First-principles data

* tetragonal Cd4 S2 Se1 Te1 (I$\bar{4}$2m), In dopant on a Cd site: HSE06 ε(0/+) − E$_{v}$ 1.57 eV, E$_{c}$ − ε(0/+) 0.02 eV